1. isolated O⁰–Tl⁰ atom pair, lowest electronic state found, unrestricted calculation: scalar-relativistic r²SCAN expectation value of S² (0.5 Å apart) 0.76, expectation value of S² (0.6 Å apart) 0.76, expectation value of S² (0.7 Å apart) 0.76, expectation value of S² (0.8 Å apart) 0.75, expectation value of S² (0.9 Å apart) 0.75, expectation value of S² (1 Å apart) 0.75
2. isolated Te⁰–Au⁰ atom pair, lowest electronic state found, unrestricted calculation: scalar-relativistic r²SCAN expectation value of S² (0.4 Å apart) 0.77, expectation value of S² (0.45 Å apart) 0.76, expectation value of S² (0.5 Å apart) 0.76, expectation value of S² (0.6 Å apart) 3.75, expectation value of S² (0.7 Å apart) 0.76, expectation value of S² (0.8 Å apart) 0.75
3. isolated Al⁰–Cu⁰ atom pair, lowest electronic state found, unrestricted calculation: scalar-relativistic r²SCAN expectation value of S² (1.1 Å apart) 2.02, expectation value of S² (1.2 Å apart) 2.02, expectation value of S² (1.3 Å apart) 2.02, expectation value of S² (1.4 Å apart) 2.02, expectation value of S² (1.5 Å apart) 0.00, expectation value of S² (1.6 Å apart) 0.00
4. isolated F⁰–Zn⁰ atom pair, lowest electronic state found, unrestricted calculation: scalar-relativistic r²SCAN expectation value of S² (0.15 Å apart) 0.75, expectation value of S² (0.2 Å apart) 0.75, expectation value of S² (0.25 Å apart) 0.75, expectation value of S² (0.3 Å apart) 0.76, expectation value of S² (0.35 Å apart) 0.76, expectation value of S² (0.4 Å apart) 0.75
5. isolated Ar⁰–Xe⁰ atom pair, lowest electronic state found, unrestricted calculation: scalar-relativistic r²SCAN expectation value of S² (0.25 Å apart) 2.01, expectation value of S² (0.3 Å apart) 2.68, expectation value of S² (0.35 Å apart) 0.00, expectation value of S² (0.4 Å apart) 0.00, expectation value of S² (0.45 Å apart) 0.00, expectation value of S² (0.5 Å apart) 2.01
6. an isolated pair of neutral Ar and Zn atoms, lowest electronic state found, spin-unrestricted: scalar-relativistic r²SCAN expectation value of S² (3 Å apart) 0.00, expectation value of S² (3.25 Å apart) 0.00, expectation value of S² (3.5 Å apart) 0.00
7. isolated H⁰–Si⁰ atom pair, lowest electronic state found, unrestricted calculation: scalar-relativistic r²SCAN expectation value of S² (1.2 Å apart) 0.76
8. isolated Al⁰–Pb⁰ atom pair, lowest electronic state found, unrestricted calculation: scalar-relativistic r²SCAN expectation value of S² (2 Å apart) 0.77, expectation value of S² (2.2 Å apart) 3.76, expectation value of S² (2.4 Å apart) 3.76